{"compound": "CuRb3Ge4", "space_group": "Pmmn", "method": "r2SCAN shifted to the HSE06 gap", "refractive index at long wavelengths": 2.88, "electronic permittivity": 8.27, "refractive index at 589 nm": 3.56, "birefringence at long wavelengths": 0.707, "birefringence at 589 nm": 1.235, "onset of direct absorption at 1 per μm [eV]": 1.68}
{"compound": "CrSr2NaF8", "space_group": "P21/c", "method": "r2SCAN+U", "elastic constant (C11) [GPa]": 70.0, "elastic constant (C12) [GPa]": 47.7, "elastic constant (C13) [GPa]": 28.9, "elastic constant (C22) [GPa]": 112, "elastic constant (C23) [GPa]": 34.8, "elastic constant (C33) [GPa]": 112}